Relaxed structures from a DFT study of these cases:
- a 2-atom Mg cluster on hydroxylated monoclinic HfO2(-111), with 2.3 terminal OH and 2.3 bridging OH per nm²
- a single Mg adatom on hydroxylated monoclinic HfO2(-111), with 2.3 terminal OH and 2.3 bridging OH per nm²
- a 3-atom Mg cluster on hydroxylated monoclinic HfO2(-111), with 2.3 terminal OH and 2.3 bridging OH per nm²
- a 4-atom Mg cluster on hydroxylated monoclinic HfO2(-111), with 2.3 terminal OH and 2.3 bridging OH per nm²
- a 5-atom Mg cluster on hydroxylated monoclinic HfO2(-111), with 2.3 terminal OH and 2.3 bridging OH per nm²
- a 6-atom Mg cluster on hydroxylated monoclinic HfO2(-111), with 2.3 terminal OH and 2.3 bridging OH per nm²

They can include metastable forms and reference structures, such as a clean host or a free molecule. Learned potentials proposed many of the starting structures, and made any amorphous part.

A slab (H12Hf36Mg4O78), relaxed in rev-vdW-DF2 with the first 45 atoms held:
130
Lattice="11.8704 0 0 -4.9449 11.0328 0 0 0 29.8" pbc="T T F"
H 5.752 0.768 2.002
H 0.146 4.445 2.002
H 6.412 8.123 2.002
O 6.536 0.736 2.554
O 0.931 4.414 2.554
O 7.197 8.091 2.554
H 7.313 2.318 2.788
H 1.708 5.995 2.788
H -3.897 9.673 2.788
O 7.826 3.063 3.194
O 2.221 6.74 3.194
O -3.384 10.418 3.194
O 10.59 0.437 3.717
O 4.985 4.115 3.717
O -0.62 7.792 3.717
O 4.18 0.523 3.891
O -1.425 4.201 3.891
O 4.84 7.878 3.891
O 1.743 1.993 4.308
Hf 9.5 2.306 4.263
O 8.008 5.67 4.308
Hf 3.895 5.984 4.263
O 2.403 9.348 4.308
Hf -1.71 9.662 4.263
Hf 6.26 0.164 4.484
O 8.253 0.694 4.527
Hf 3.756 2.563 4.467
Hf 0.655 3.842 4.484
O 2.648 4.372 4.527
Hf -1.849 6.241 4.467
Hf 6.92 7.519 4.484
O -2.957 8.05 4.527
Hf 4.416 9.918 4.467
Hf 0.508 0.409 4.787
Hf 6.773 4.087 4.787
Hf 1.168 7.764 4.787
O 5.818 2.115 5.187
O 0.212 5.793 5.187
O 6.478 9.47 5.187
O -0.556 2.245 5.378
O 5.71 5.923 5.378
O 0.105 9.6 5.378
O 8.502 3.201 5.728
O 2.897 6.879 5.728
O -2.708 10.556 5.728
O 3.699 2.76 6.445
O -1.915 6.441 6.445
O 4.362 10.134 6.449
O 6.622 0.155 6.822
O 1.004 3.826 6.803
O 7.282 7.513 6.81
O 0.205 0.297 6.96
O 6.47 3.967 6.957
O 0.862 7.652 6.959
Hf 5.497 1.972 7.308
Hf -0.116 5.653 7.304
Hf 6.146 9.345 7.321
O 4.223 0.411 7.642
Hf -0.279 2.279 7.608
O -1.39 4.087 7.646
Hf 6 5.957 7.567
O 4.881 7.763 7.612
Hf 0.393 9.637 7.616
O 9.615 1.672 7.708
O 4.024 5.348 7.691
O -1.59 9.034 7.703
Hf 8.509 3.484 7.771
Hf 2.902 7.168 7.758
Hf -2.695 10.851 7.763
Hf 8.373 0.093 8.041
Hf 2.755 3.79 7.997
Hf -2.851 7.467 8.012
O 1.77 1.802 8.363
O 8.03 5.46 8.379
O 2.447 9.146 8.364
O 1.62 5.622 8.534
O 7.223 1.948 8.578
O -3.972 9.322 8.565
O 4.547 2.971 8.885
O -1.061 6.666 8.871
O 5.213 10.315 8.908
O 5.982 6.242 9.61
O -0.314 2.502 9.656
O 0.382 9.865 9.657
O 3.207 7.174 9.924
O 8.802 3.525 9.993
O -2.387 10.917 9.984
O 2.427 3.665 10.1
O -3.218 7.326 10.112
O 3.069 10.999 10.154
Hf 1.437 1.688 10.501
Hf 7.733 5.359 10.536
Hf 2.113 9 10.522
Hf 7.569 1.933 10.82
Hf 4.474 3.235 10.849
O -0.006 5.057 10.827
Hf 1.987 5.607 10.818
Hf -1.117 6.886 10.84
Hf -3.584 9.296 10.806
O 5.573 1.412 10.928
O 6.291 8.736 10.889
Hf 5.122 10.515 10.939
O 6.476 3.788 10.997
O 0.258 0.093 11.121
Hf 4.998 7.14 11.101
O 0.908 7.409 11.05
Hf -1.299 3.533 11.206
Hf -0.626 10.853 11.227
O 9.627 1.527 11.439
O -1.58 8.86 11.394
O 4.049 5.249 11.476
O -2.366 5.383 11.624
O 3.895 8.937 11.611
O 3.19 1.737 11.707
O 0.556 2.77 12.141
O 1.131 9.971 12.113
O 6.674 6.346 12.184
H 1.098 3.619 12.403
H 7.198 7.027 12.661
O 1.727 4.966 12.782
O 7.53 1.69 12.911
O -3.826 9.013 12.922
H 1.293 9.935 13.066
H 2.554 4.889 13.287
H -2.931 8.981 13.32
H 6.668 1.631 13.362
Mg 9.43 1.573 13.521
Mg 6.841 10.485 13.681
Mg 2.988 0.921 13.82
Mg 0.23 2.39 14.222

A slab (H12Hf36Mg4O78), relaxed in PBEsol with the first 45 atoms held:
130
Lattice="11.8704 0 0 -4.9449 11.0328 0 0 0 29.8" pbc="T T F"
H 5.752 0.768 2.002
H 0.146 4.445 2.002
H 6.412 8.123 2.002
O 6.536 0.736 2.554
O 0.931 4.414 2.554
O 7.197 8.091 2.554
H 7.313 2.318 2.788
H 1.708 5.995 2.788
H -3.897 9.673 2.788
O 7.826 3.063 3.194
O 2.221 6.74 3.194
O -3.384 10.418 3.194
O 10.59 0.437 3.717
O 4.985 4.115 3.717
O -0.62 7.792 3.717
O 4.18 0.523 3.891
O -1.425 4.201 3.891
O 4.84 7.878 3.891
O 1.743 1.993 4.308
Hf 9.5 2.306 4.263
O 8.008 5.67 4.308
Hf 3.895 5.984 4.263
O 2.403 9.348 4.308
Hf -1.71 9.662 4.263
Hf 6.26 0.164 4.484
O 8.253 0.694 4.527
Hf 3.756 2.563 4.467
Hf 0.655 3.842 4.484
O 2.648 4.372 4.527
Hf -1.849 6.241 4.467
Hf 6.92 7.519 4.484
O -2.957 8.05 4.527
Hf 4.416 9.918 4.467
Hf 0.508 0.409 4.787
Hf 6.773 4.087 4.787
Hf 1.168 7.764 4.787
O 5.818 2.115 5.187
O 0.212 5.793 5.187
O 6.478 9.47 5.187
O -0.556 2.245 5.378
O 5.71 5.923 5.378
O 0.105 9.6 5.378
O 8.502 3.201 5.728
O 2.897 6.879 5.728
O -2.708 10.556 5.728
O 3.702 2.795 6.438
O -1.895 6.469 6.434
O 4.381 10.16 6.427
O 6.611 0.17 6.793
O 1.028 3.84 6.808
O 7.289 7.516 6.796
O 0.212 0.3 6.943
O 6.466 3.979 6.939
O 0.866 7.654 6.951
Hf 5.475 1.986 7.306
Hf -0.111 5.656 7.295
Hf 6.157 9.33 7.282
Hf -0.26 2.298 7.542
O -1.391 4.086 7.542
Hf 5.999 5.969 7.54
O 4.872 7.773 7.541
O 4.205 0.406 7.562
Hf 0.389 9.658 7.587
O 9.64 1.686 7.707
Hf 8.508 3.497 7.739
O 4.028 5.36 7.724
Hf 2.901 7.176 7.727
O -1.578 9.031 7.733
Hf -2.697 10.848 7.754
Hf 8.359 0.137 7.973
Hf 2.779 3.785 8.033
Hf -2.831 7.462 8.008
O 8.025 5.472 8.334
O 2.457 9.177 8.287
O 1.755 1.795 8.356
O 7.235 1.959 8.515
O 1.631 5.644 8.547
O -3.978 9.308 8.539
O 5.195 10.314 8.846
O 4.508 2.892 8.893
O -1.086 6.569 8.872
O -0.247 2.667 9.572
O 6.017 6.365 9.552
O 0.443 10.022 9.602
O 8.862 3.527 9.886
O 3.21 7.255 9.876
O -2.396 10.914 9.936
O 8.036 0.024 10.09
O 2.384 3.692 10.134
O -3.208 7.322 10.099
Hf 2.15 9.084 10.398
Hf 1.485 1.698 10.482
Hf 7.735 5.37 10.451
O 6.487 3.809 10.71
Hf 7.629 1.999 10.764
Hf 2.017 5.688 10.763
Hf -3.612 9.312 10.768
Hf 5.154 10.564 10.795
Hf 4.478 3.264 10.921
Hf -1.156 6.849 10.869
O 0.867 7.511 10.872
O 6.28 8.749 10.871
O 0.233 0.103 10.974
O 0.074 5.071 11.034
Hf 4.976 7.182 11.026
O 5.7 1.406 11.12
Hf -1.257 3.481 11.068
O -1.527 8.883 11.222
Hf -0.657 10.925 11.16
O 4.035 5.263 11.309
O 9.681 1.534 11.403
O 3.237 1.703 11.514
O 9.492 5.288 11.542
O 3.917 9.048 11.536
O 0.351 2.582 12.148
O 6.559 6.255 12.141
O 1.161 9.789 12.167
H 0.124 1.832 12.725
H 6.232 5.488 12.687
O 7.71 2.464 12.81
O 2.194 6.439 12.757
O -3.696 8.674 12.761
H 1.612 10.384 12.821
H 7.557 7.926 12.898
Mg 0.808 7.831 13.105
H 8.48 2.037 13.221
H 2.794 5.94 13.34
Mg -1.828 8.943 13.33
Mg 5.915 2.719 13.704
Mg 4.8 0.055 14.514

A slab (H12Hf36Mg4O78), relaxed in rev-vdW-DF2 with the first 45 atoms held:
130
Lattice="11.8704 0 0 -4.9449 11.0328 0 0 0 29.8" pbc="T T F"
H 5.752 0.768 2.002
H 0.146 4.445 2.002
H 6.412 8.123 2.002
O 6.536 0.736 2.554
O 0.931 4.414 2.554
O 7.197 8.091 2.554
H 7.313 2.318 2.788
H 1.708 5.995 2.788
H -3.897 9.673 2.788
O 7.826 3.063 3.194
O 2.221 6.74 3.194
O -3.384 10.418 3.194
O 10.59 0.437 3.717
O 4.985 4.115 3.717
O -0.62 7.792 3.717
O 4.18 0.523 3.891
O -1.425 4.201 3.891
O 4.84 7.878 3.891
O 1.743 1.993 4.308
Hf 9.5 2.306 4.263
O 8.008 5.67 4.308
Hf 3.895 5.984 4.263
O 2.403 9.348 4.308
Hf -1.71 9.662 4.263
Hf 6.26 0.164 4.484
O 8.253 0.694 4.527
Hf 3.756 2.563 4.467
Hf 0.655 3.842 4.484
O 2.648 4.372 4.527
Hf -1.849 6.241 4.467
Hf 6.92 7.519 4.484
O -2.957 8.05 4.527
Hf 4.416 9.918 4.467
Hf 0.508 0.409 4.787
Hf 6.773 4.087 4.787
Hf 1.168 7.764 4.787
O 5.818 2.115 5.187
O 0.212 5.793 5.187
O 6.478 9.47 5.187
O -0.556 2.245 5.378
O 5.71 5.923 5.378
O 0.105 9.6 5.378
O 8.502 3.201 5.728
O 2.897 6.879 5.728
O -2.708 10.556 5.728
O -1.9 6.465 6.449
O 4.375 10.156 6.442
O 3.697 2.791 6.453
O 6.615 0.167 6.81
O 1.031 3.838 6.824
O 7.292 7.515 6.811
O 0.207 0.296 6.961
O 6.463 3.974 6.959
O 0.863 7.65 6.97
Hf 5.477 1.988 7.329
Hf -0.111 5.659 7.319
Hf 6.157 9.334 7.304
O 4.204 0.403 7.586
Hf -0.261 2.294 7.569
O -1.392 4.085 7.571
Hf 5.999 5.965 7.567
O 4.871 7.772 7.569
Hf 0.389 9.652 7.614
O 9.637 1.678 7.72
O 4.026 5.351 7.739
Hf 2.901 7.171 7.747
O -1.58 9.022 7.748
Hf 8.507 3.491 7.76
Hf -2.698 10.842 7.773
Hf 8.357 0.126 8.005
Hf -2.834 7.45 8.038
Hf 2.778 3.772 8.062
O 2.458 9.171 8.324
O 1.755 1.79 8.387
O 8.027 5.468 8.367
O 7.23 1.953 8.557
O 1.626 5.638 8.585
O -3.984 9.303 8.576
O 4.511 2.881 8.935
O -1.083 6.564 8.916
O 5.199 10.31 8.89
O -0.261 2.646 9.618
O 6.008 6.35 9.592
O 0.432 10.001 9.644
O 8.867 3.521 9.925
O 3.211 7.249 9.915
O -2.392 10.905 9.972
O 8.03 0.013 10.14
O -3.21 7.316 10.15
O 2.379 3.679 10.178
Hf 1.482 1.691 10.53
Hf 7.733 5.362 10.502
Hf 2.144 9.075 10.452
Hf 7.625 1.99 10.826
O 6.485 3.799 10.765
Hf 2.013 5.675 10.814
Hf -3.614 9.303 10.82
Hf -1.159 6.841 10.93
O 0.864 7.502 10.938
O 6.28 8.735 10.915
Hf 5.152 10.555 10.853
O 0.234 0.098 11.035
Hf 4.476 3.249 10.982
Hf -1.263 3.467 11.133
O 0.067 5.059 11.077
Hf 4.972 7.168 11.087
O 5.698 1.389 11.178
Hf -0.658 10.91 11.228
O -1.535 8.879 11.31
O 4.033 5.249 11.367
O 9.675 1.524 11.471
O 3.224 1.687 11.594
O 9.482 5.276 11.621
O 3.912 9.035 11.613
O 0.37 2.593 12.221
O 6.564 6.252 12.209
O 1.16 9.777 12.246
H 6.253 5.501 12.78
O 2.19 6.41 12.832
H 0.191 1.877 12.855
O 7.692 2.461 12.889
O -3.702 8.733 12.852
H 1.626 10.368 12.889
H 7.52 8.027 13.037
Mg 0.802 7.801 13.2
H 8.449 2.041 13.331
H 2.779 5.91 13.422
Mg -1.822 8.949 13.434
Mg 5.905 2.754 13.825
Mg 4.774 0.088 14.648

A slab (H12Hf36Mg5O78), relaxed in r2SCAN+rVV10 with the first 45 atoms held:
131
Lattice="11.8704 0 0 -4.9449 11.0328 0 0 0 29.8" pbc="T T F"
H 5.752 0.768 2.002
H 0.146 4.445 2.002
H 6.412 8.123 2.002
O 6.536 0.736 2.554
O 0.931 4.414 2.554
O 7.197 8.091 2.554
H 7.313 2.318 2.788
H 1.708 5.995 2.788
H -3.897 9.673 2.788
O 7.826 3.063 3.194
O 2.221 6.74 3.194
O -3.384 10.418 3.194
O 10.59 0.437 3.717
O 4.985 4.115 3.717
O -0.62 7.792 3.717
O 4.18 0.523 3.891
O -1.425 4.201 3.891
O 4.84 7.878 3.891
O 1.743 1.993 4.308
Hf 9.5 2.306 4.263
O 8.008 5.67 4.308
Hf 3.895 5.984 4.263
O 2.403 9.348 4.308
Hf -1.71 9.662 4.263
Hf 6.26 0.164 4.484
O 8.253 0.694 4.527
Hf 3.756 2.563 4.467
Hf 0.655 3.842 4.484
O 2.648 4.372 4.527
Hf -1.849 6.241 4.467
Hf 6.92 7.519 4.484
O -2.957 8.05 4.527
Hf 4.416 9.918 4.467
Hf 0.508 0.409 4.787
Hf 6.773 4.087 4.787
Hf 1.168 7.764 4.787
O 5.818 2.115 5.187
O 0.212 5.793 5.187
O 6.478 9.47 5.187
O -0.556 2.245 5.378
O 5.71 5.923 5.378
O 0.105 9.6 5.378
O 8.502 3.201 5.728
O 2.897 6.879 5.728
O -2.708 10.556 5.728
O 3.698 2.758 6.431
O -1.905 6.437 6.43
O 4.359 10.116 6.433
O 6.611 0.158 6.799
O 1.003 3.828 6.795
O 7.274 7.512 6.796
O 0.201 0.297 6.942
O 6.468 3.97 6.947
O 0.86 7.653 6.941
Hf 5.49 1.976 7.291
Hf -0.111 5.656 7.29
Hf 6.15 9.338 7.297
O 4.222 0.41 7.624
Hf -0.282 2.278 7.578
O -1.38 4.086 7.627
Hf 5.999 5.956 7.574
O 4.889 7.764 7.617
Hf 0.383 9.634 7.571
O 9.613 1.676 7.671
Hf 8.517 3.495 7.748
O 4.023 5.356 7.677
Hf 2.917 7.176 7.745
O -1.597 9.038 7.67
Hf -2.694 10.851 7.742
Hf 8.368 0.103 7.986
Hf 2.758 3.798 7.97
Hf -2.85 7.467 7.974
O 1.765 1.795 8.331
O 8.056 5.468 8.325
O 2.434 9.154 8.324
O 7.226 1.955 8.531
O 1.637 5.641 8.504
O -3.978 9.324 8.529
O 4.543 2.983 8.845
O -1.057 6.679 8.829
O 5.216 10.341 8.851
O -0.321 2.48 9.621
O 6.003 6.196 9.599
O 0.358 9.846 9.603
O 8.807 3.522 9.942
O 3.212 7.226 9.927
O 2.403 3.653 10.048
O -2.416 10.907 9.951
O -3.207 7.333 10.06
O 3.065 11.01 10.078
Hf 1.437 1.694 10.447
Hf 7.732 5.352 10.478
Hf 2.086 9.024 10.456
Hf 7.554 1.938 10.738
O 5.57 1.383 10.828
Hf 4.476 3.235 10.803
O 0.001 5.066 10.753
Hf 1.999 5.621 10.76
Hf -1.111 6.891 10.787
Hf -3.593 9.276 10.758
Hf 5.138 10.565 10.842
O 6.489 3.75 10.945
O 6.266 8.757 10.854
O 0.903 7.428 10.983
O 0.252 0.1 11.123
Hf -1.296 3.553 11.143
Hf 4.989 7.147 11.125
Hf -0.632 10.841 11.151
O 4.046 5.214 11.327
O -1.575 8.866 11.341
O 9.616 1.538 11.377
O -2.348 5.385 11.545
O 3.192 1.731 11.62
O 3.871 9.05 11.575
O 0.573 2.809 12.067
O 6.739 6.293 12.069
O 1.123 9.986 12.079
H 1.12 3.647 12.311
H 1.597 10.607 12.649
O 1.736 4.97 12.699
O 7.491 1.555 12.828
H 7.157 6.808 12.767
O -3.774 9.085 12.858
H 2.545 4.952 13.222
H -2.884 9.043 13.233
H 6.669 1.72 13.311
Mg 9.391 1.49 13.415
Mg 6.994 10.609 13.516
Mg 4.255 8.868 13.626
Mg 3.077 1.224 13.713
Mg 0.142 2.455 14.053

A slab (H12Hf36Mg5O78), relaxed in r2SCAN+rVV10 with the first 45 atoms held:
131
Lattice="11.8704 0 0 -4.9449 11.0328 0 0 0 29.8" pbc="T T F"
H 5.752 0.768 2.002
H 0.146 4.445 2.002
H 6.412 8.123 2.002
O 6.536 0.736 2.554
O 0.931 4.414 2.554
O 7.197 8.091 2.554
H 7.313 2.318 2.788
H 1.708 5.995 2.788
H -3.897 9.673 2.788
O 7.826 3.063 3.194
O 2.221 6.74 3.194
O -3.384 10.418 3.194
O 10.59 0.437 3.717
O 4.985 4.115 3.717
O -0.62 7.792 3.717
O 4.18 0.523 3.891
O -1.425 4.201 3.891
O 4.84 7.878 3.891
O 1.743 1.993 4.308
Hf 9.5 2.306 4.263
O 8.008 5.67 4.308
Hf 3.895 5.984 4.263
O 2.403 9.348 4.308
Hf -1.71 9.662 4.263
Hf 6.26 0.164 4.484
O 8.253 0.694 4.527
Hf 3.756 2.563 4.467
Hf 0.655 3.842 4.484
O 2.648 4.372 4.527
Hf -1.849 6.241 4.467
Hf 6.92 7.519 4.484
O -2.957 8.05 4.527
Hf 4.416 9.918 4.467
Hf 0.508 0.409 4.787
Hf 6.773 4.087 4.787
Hf 1.168 7.764 4.787
O 5.818 2.115 5.187
O 0.212 5.793 5.187
O 6.478 9.47 5.187
O -0.556 2.245 5.378
O 5.71 5.923 5.378
O 0.105 9.6 5.378
O 8.502 3.201 5.728
O 2.897 6.879 5.728
O -2.708 10.556 5.728
O 3.706 2.767 6.429
O -1.91 6.447 6.436
O 4.366 10.132 6.435
O 6.621 0.156 6.798
O 0.999 3.83 6.795
O 7.287 7.513 6.806
O 0.205 0.298 6.945
O 6.469 3.97 6.943
O 0.862 7.657 6.947
Hf 5.499 1.971 7.29
Hf -0.129 5.665 7.309
Hf 6.153 9.343 7.305
Hf 6.002 5.962 7.538
O 4.222 0.415 7.596
Hf -0.281 2.282 7.574
O -1.39 4.084 7.622
O 4.885 7.768 7.578
Hf 0.393 9.642 7.582
O 9.617 1.675 7.685
O 4.024 5.355 7.671
Hf 2.912 7.183 7.733
O -1.584 9.037 7.697
Hf -2.687 10.854 7.738
Hf 8.513 3.486 7.754
Hf 8.376 0.1 8.005
Hf 2.759 3.796 7.958
Hf -2.829 7.46 8.009
O 1.775 1.803 8.32
O 8.029 5.461 8.349
O 2.442 9.157 8.33
O 7.224 1.944 8.537
O 1.631 5.632 8.502
O -3.963 9.328 8.537
O 4.542 2.976 8.85
O -1.075 6.636 8.872
O 5.215 10.332 8.866
O -0.298 2.502 9.615
O 5.977 6.244 9.565
O 0.404 9.936 9.601
O 8.791 3.509 9.937
O 3.221 7.193 9.87
O -2.393 10.938 9.935
O 2.42 3.672 10.055
O -3.225 7.332 10.099
O 3.076 11.008 10.116
Hf 1.449 1.69 10.434
Hf 7.723 5.359 10.479
Hf 2.111 9.026 10.47
Hf 1.995 5.636 10.702
Hf -3.581 9.302 10.743
Hf 7.565 1.938 10.769
Hf 4.484 3.247 10.801
O 0.015 5.06 10.823
O 6.285 8.751 10.818
O 5.581 1.413 10.869
O 6.476 3.787 10.943
Hf -1.131 6.908 10.902
O 0.919 7.431 10.914
Hf 5.12 10.516 10.889
Hf 5.003 7.158 11.037
O 0.267 0.1 11.11
Hf -1.308 3.542 11.135
Hf -0.628 10.863 11.154
O -1.578 8.903 11.302
O 9.643 1.545 11.373
O 4.031 5.258 11.392
O -2.393 5.344 11.519
O 3.895 8.944 11.542
O 3.199 1.768 11.629
O 0.584 2.765 12.076
O 6.659 6.354 12.111
O 1.093 9.953 12.086
H 1.114 3.57 12.287
H 7.178 7.025 12.588
O 7.545 1.639 12.836
O 1.753 5.185 12.772
O -3.85 8.993 12.836
H 0.925 9.459 12.897
H 2.593 5.089 13.238
H 6.696 1.469 13.262
H -2.983 8.888 13.256
Mg 9.428 1.45 13.41
Mg 7.04 10.653 13.456
Mg 2.99 1.126 13.697
Mg 0.061 5.848 13.783
Mg 0.125 2.536 14.15

A slab (H12Hf36Mg5O78), relaxed in r2SCAN+rVV10 with the first 45 atoms held:
131
Lattice="11.8704 0 0 -4.9449 11.0328 0 0 0 29.8" pbc="T T F"
H 5.752 0.768 2.002
H 0.146 4.445 2.002
H 6.412 8.123 2.002
O 6.536 0.736 2.554
O 0.931 4.414 2.554
O 7.197 8.091 2.554
H 7.313 2.318 2.788
H 1.708 5.995 2.788
H -3.897 9.673 2.788
O 7.826 3.063 3.194
O 2.221 6.74 3.194
O -3.384 10.418 3.194
O 10.59 0.437 3.717
O 4.985 4.115 3.717
O -0.62 7.792 3.717
O 4.18 0.523 3.891
O -1.425 4.201 3.891
O 4.84 7.878 3.891
O 1.743 1.993 4.308
Hf 9.5 2.306 4.263
O 8.008 5.67 4.308
Hf 3.895 5.984 4.263
O 2.403 9.348 4.308
Hf -1.71 9.662 4.263
Hf 6.26 0.164 4.484
O 8.253 0.694 4.527
Hf 3.756 2.563 4.467
Hf 0.655 3.842 4.484
O 2.648 4.372 4.527
Hf -1.849 6.241 4.467
Hf 6.92 7.519 4.484
O -2.957 8.05 4.527
Hf 4.416 9.918 4.467
Hf 0.508 0.409 4.787
Hf 6.773 4.087 4.787
Hf 1.168 7.764 4.787
O 5.818 2.115 5.187
O 0.212 5.793 5.187
O 6.478 9.47 5.187
O -0.556 2.245 5.378
O 5.71 5.923 5.378
O 0.105 9.6 5.378
O 8.502 3.201 5.728
O 2.897 6.879 5.728
O -2.708 10.556 5.728
O 3.705 2.761 6.431
O -1.914 6.45 6.436
O 4.366 10.127 6.436
O 6.619 0.159 6.8
O 0.996 3.828 6.791
O 7.288 7.511 6.806
O 0.202 0.296 6.947
O 6.474 3.969 6.945
O 0.86 7.656 6.944
Hf 5.496 1.973 7.29
Hf -0.131 5.669 7.31
Hf 6.153 9.337 7.306
Hf 6.006 5.961 7.541
O 4.22 0.418 7.614
Hf -0.283 2.284 7.575
O -1.391 4.085 7.616
O 4.889 7.763 7.595
Hf 0.391 9.639 7.573
O 9.611 1.675 7.684
O 4.027 5.351 7.664
Hf 2.911 7.167 7.734
O -1.587 9.045 7.694
Hf -2.696 10.854 7.737
Hf 8.516 3.491 7.754
Hf 8.376 0.094 8.003
Hf 2.752 3.801 7.957
Hf -2.824 7.461 8.018
O 1.763 1.81 8.325
O 2.455 9.143 8.32
O 8.036 5.465 8.358
O 7.223 1.946 8.549
O 1.627 5.631 8.495
O -3.964 9.319 8.543
O 4.552 2.981 8.852
O -1.072 6.658 8.866
O 5.209 10.333 8.863
O -0.315 2.505 9.62
O 5.984 6.227 9.571
O 0.426 9.92 9.584
O 8.804 3.513 9.937
O 3.212 7.177 9.878
O -2.424 10.945 9.924
O 2.421 3.682 10.04
O -3.205 7.325 10.127
O 3.064 10.999 10.116
Hf 1.435 1.71 10.446
Hf 2.115 8.997 10.444
Hf 7.732 5.357 10.495
Hf 7.585 1.942 10.745
Hf 4.482 3.27 10.797
O -0.013 5.059 10.794
Hf 1.976 5.617 10.753
O 6.281 8.745 10.793
Hf -3.586 9.307 10.758
O 5.605 1.437 10.909
Hf -1.136 6.861 10.915
O 0.912 7.427 10.949
Hf 5.124 10.511 10.883
O 6.498 3.783 10.984
Hf 4.999 7.151 11.033
O 0.261 0.095 11.081
Hf -0.653 10.941 11.051
Hf -1.298 3.528 11.163
O -1.519 8.927 11.252
O 9.624 1.53 11.379
O 4.053 5.261 11.398
O 3.887 8.948 11.53
O 3.215 1.769 11.582
O 9.482 5.316 11.568
O 0.574 2.787 12.08
O 6.657 6.356 12.114
O 1.053 9.877 12.126
H 1.115 3.632 12.336
H 7.178 7.038 12.576
O 1.75 4.938 12.691
H 1.557 10.509 12.66
O 7.531 1.532 12.843
O -3.876 8.94 12.821
H 2.565 4.878 13.199
H 6.711 1.702 13.316
H -3.077 8.657 13.327
Mg -0.538 8.843 13.306
Mg 9.432 1.458 13.428
Mg 6.853 10.406 13.606
Mg 2.892 0.659 13.748
Mg 0.214 2.319 14.056

A slab (H12Hf36Mg5O78), relaxed in r2SCAN+rVV10 with the first 45 atoms held:
131
Lattice="11.8704 0 0 -4.9449 11.0328 0 0 0 29.8" pbc="T T F"
H 5.752 0.768 2.002
H 0.146 4.445 2.002
H 6.412 8.123 2.002
O 6.536 0.736 2.554
O 0.931 4.414 2.554
O 7.197 8.091 2.554
H 7.313 2.318 2.788
H 1.708 5.995 2.788
H -3.897 9.673 2.788
O 7.826 3.063 3.194
O 2.221 6.74 3.194
O -3.384 10.418 3.194
O 10.59 0.437 3.717
O 4.985 4.115 3.717
O -0.62 7.792 3.717
O 4.18 0.523 3.891
O -1.425 4.201 3.891
O 4.84 7.878 3.891
O 1.743 1.993 4.308
Hf 9.5 2.306 4.263
O 8.008 5.67 4.308
Hf 3.895 5.984 4.263
O 2.403 9.348 4.308
Hf -1.71 9.662 4.263
Hf 6.26 0.164 4.484
O 8.253 0.694 4.527
Hf 3.756 2.563 4.467
Hf 0.655 3.842 4.484
O 2.648 4.372 4.527
Hf -1.849 6.241 4.467
Hf 6.92 7.519 4.484
O -2.957 8.05 4.527
Hf 4.416 9.918 4.467
Hf 0.508 0.409 4.787
Hf 6.773 4.087 4.787
Hf 1.168 7.764 4.787
O 5.818 2.115 5.187
O 0.212 5.793 5.187
O 6.478 9.47 5.187
O -0.556 2.245 5.378
O 5.71 5.923 5.378
O 0.105 9.6 5.378
O 8.502 3.201 5.728
O 2.897 6.879 5.728
O -2.708 10.556 5.728
O 3.699 2.759 6.432
O -1.905 6.437 6.43
O 4.358 10.116 6.433
O 6.611 0.155 6.798
O 1.004 3.828 6.797
O 7.275 7.51 6.794
O 0.202 0.297 6.94
O 6.468 3.971 6.946
O 0.861 7.654 6.939
Hf 5.49 1.977 7.294
Hf -0.111 5.655 7.291
Hf 6.149 9.337 7.297
O 4.221 0.41 7.623
Hf -0.282 2.277 7.575
O -1.379 4.086 7.627
Hf 5.999 5.955 7.574
O 4.89 7.765 7.614
Hf 0.383 9.633 7.569
O 9.613 1.675 7.67
Hf 8.517 3.493 7.748
O 4.024 5.356 7.681
Hf 2.918 7.178 7.744
O -1.597 9.037 7.672
Hf -2.695 10.85 7.742
Hf 8.367 0.105 7.985
Hf 2.761 3.795 7.972
Hf -2.851 7.466 7.972
O 1.764 1.793 8.331
O 8.055 5.466 8.327
O 2.432 9.153 8.326
O 7.228 1.954 8.527
O 1.639 5.642 8.505
O -3.979 9.323 8.526
O 4.541 2.978 8.848
O -1.058 6.678 8.827
O 5.218 10.342 8.851
O -0.324 2.469 9.619
O 6.006 6.199 9.598
O 0.358 9.85 9.604
O 8.805 3.517 9.943
O 3.214 7.226 9.925
O -2.424 10.9 9.949
O 2.401 3.651 10.047
O -3.204 7.333 10.058
O 3.064 11.011 10.078
Hf 1.433 1.694 10.448
Hf 7.732 5.348 10.479
Hf 2.088 9.022 10.458
Hf 7.556 1.935 10.745
O -0.001 5.064 10.746
O 5.572 1.381 10.834
Hf 4.478 3.235 10.811
Hf 2.001 5.619 10.752
Hf -1.109 6.887 10.785
Hf -3.591 9.27 10.757
Hf 5.135 10.564 10.842
O 6.488 3.751 10.942
O 6.266 8.756 10.853
O 0.904 7.426 10.979
Hf -1.294 3.551 11.139
Hf 4.99 7.145 11.124
Hf -0.632 10.835 11.144
O 0.254 0.099 11.155
O 4.044 5.214 11.322
O -1.574 8.864 11.344
O 9.618 1.534 11.378
O -2.346 5.383 11.541
O 3.189 1.725 11.613
O 3.87 9.049 11.575
O 0.574 2.813 12.057
O 6.737 6.291 12.069
O 1.116 9.979 12.08
H 1.123 3.656 12.305
O 1.728 4.963 12.695
H 1.579 10.583 12.676
O 7.5 1.581 12.833
H 7.148 6.803 12.773
O -3.771 9.094 12.857
H 2.526 4.94 13.237
H -2.886 9.029 13.24
H 6.677 1.756 13.311
Mg 9.406 1.486 13.419
Mg 7.048 10.679 13.452
Mg 4.283 8.857 13.626
Mg 3.098 1.298 13.688
Mg 0.151 2.512 14.056
